Computed values

transition-state theory on PBEsol with r2SCAN+rVV10's prefactor run on Ir/Ir(111), single adatom at an A-type step with alternating Ir and Zn edge atoms (remark: the same calculation in r2SCAN+rVV10 missed its lab check on barriers; the adatom is metastable, as it's lower once it enters or rearranges the surface; the added element's arrangement is assumed; the prefactor is assumed, and may be tenfold off; only a scale, as the barrier is under 3 kT) finished: rate per path of descending the step by exchange (25 °C) = 2.2e+11 s⁻¹, rate per path of descending the step by exchange (100 °C) = 3.6e+11 s⁻¹, rate per path of descending the step by exchange (250 °C) = 6.4e+11 s⁻¹, rate per path of descending the step by exchange (400 °C) = 8.8e+11 s⁻¹